Simulation summary

At the r²SCAN+rVV10 level, the reaction N-H* + Hf(NMe2)4 → N-Hf(NMe2)3* + HNMe2 (Hf(NMe2)4 = tetrakis(dimethylamido)hafnium) on a-Si<sub>3</sub>N<sub>4</sub> with 4.3 F/nm² and 4.3 NH/nm² (in-plane cell area 1.16 nm²) (remark: not checked against measurements; its edge-sharing tetrahedra may be unusually reactive; one patch of a glass that a learned potential made; the slab has a lower form) shows a ΔE<sub>r</sub> for forming the adsorbed products from the non-interacting reactants of -1.83 eV, a reaction energy between isolated reactants and isolated products of -0.88 eV and a desorption energy E<sub>des</sub> of the gas-phase product of 0.95 eV.
According to optB88-vdW//rev-vdW-DF2, the reaction AlFI2* → AlI2* + F* on Al/Co-terminated CoAl(110) (remark: this method puts whole depositions too far uphill; an adsorbate has partly split; a bond is so stretched that an adsorbate may be little more than its pieces) has a reaction energy with each species adsorbed separately of 0.98 eV.
According to optB88-vdW//rev-vdW-DF2, the elementary step *CH<sub>2</sub>NH → *CHNH + *H on tetragonal-phase MoSi<sub>2</sub>(110) with mixed Mo/Si termination (remark: not checked against measurements) has a reaction energy with each species adsorbed separately of -0.06 eV.
According to r²SCAN+rVV10//rev-vdW-DF2, Rh(111): O<sub>2</sub>* → 2 O* (remark: not checked against measurements; the slab's lower magnetic state isn't used) has a reaction energy with each species adsorbed separately of -2.93 eV.
According to r²SCAN+rVV10, the ligand transfer F* + AlCl(CH3)2 → CH3* + AlFCl(CH3), which hands CH3 to a top Hf atom (originally bonded to 5 F and 3 O; already with 2 CH3 in place of as many F) on fluorine-terminated m-HfO<sub>2</sub>(-111) with a F surface density of 18.3 nm⁻² (1.31 nm² slab cell) (remark: not checked against measurements; a surface atom is also pulled from its site; the starting surface has a lower form; the surface is metastable, as it has a lower form) has a ΔE (separated reactants → separated products) of 1.20 eV, a reaction energy before product desorption, relative to the separated reactants of -1.10 eV and a desorption energy of the product molecule of 2.29 eV.
According to r²SCAN+rVV10, the reaction O-H* + MoF6 → O-MoF5* + HF at a full inhibitor layer of butylphosphonic acid (bound by BuPO3H2 + OH* → PC4H10O3* + H2O; 3.4 per nm²), less one molecule per cell, on non-crystalline SiO<sub>2</sub> with 4.1 surface OH groups per square nanometer (in-plane cell area 1.45 nm²) (remark: not checked against measurements; one patch of a glass that a learned potential made; the separated products may be too high; the slab has a lower form) has a reaction energy between isolated reactants and isolated products of 0.09 eV.
At the optB88-vdW//r²SCAN+rVV10 level, the reaction O-H* + HfCl4 → O-HfCl3* + HCl on hydroxylated hexagonal La2O3(0001), with 10.0 OH per nm² (1.20 nm² cell) (remark: not checked against measurements; other bonds change too; the slab has a lower form; the surface has many forms, and lower ones may exist) shows a ΔE<sub>r</sub> for forming the adsorbed products from the non-interacting reactants of -2.52 eV, a reaction energy between isolated reactants and isolated products of -2.00 eV and a desorption energy E<sub>des</sub> of the gas-phase product of 0.53 eV.
At the RPBE//rev-vdW-DF2 level, the elementary step SiHCl<sub>2</sub>* → SiCl<sub>2</sub>* + H* on the Si-terminated (011) surface of MnP-type RhSi (axes b < a < c) (remark: not checked against measurements) shows a reaction energy with each species adsorbed separately of -0.19 eV.
According to optB88-vdW//rev-vdW-DF2, cyclo[CCCH<sub>2</sub>CH<sub>2</sub>CCCH<sub>2</sub>CH](ads) + O(ads) → cyclo[CCCH<sub>2</sub>CH<sub>2</sub>CCCHCH](ads) + OH(ads) on Ru(0001) (remark: not checked against measurements) has a reaction energy with each species adsorbed separately of 0.45 eV.
According to optB88-vdW//r²SCAN+rVV10, the reaction CF3COOH → C2OF3* + O* + H* (in which further bonds part too) on bare Mo(110) (1.12 nm² cell) (remark: not checked against measurements; other bonds change too) has a reaction energy to the adsorbed products relative to the separated reactants (annealed surface) of -4.71 eV.
According to RPBE//rev-vdW-DF2, the surface dissociation step CH<sub>2</sub>NH* + * → CH<sub>2</sub>N* + H* on Al/Rh-terminated RhAl(110) (remark: not checked against measurements) has a reaction energy with each species adsorbed separately of -0.28 eV.
At the RPBE//rev-vdW-DF2 level, the dissociation step Mo(NH<sub>2</sub>)(CO)(ad) → Mo(CO)(ad) + NH<sub>2</sub>(ad) on β-Mo<sub>2</sub>N(001) with mixed Mo/N termination (remark: this method puts whole depositions too far uphill) shows a reaction energy with each species adsorbed separately of 0.80 eV.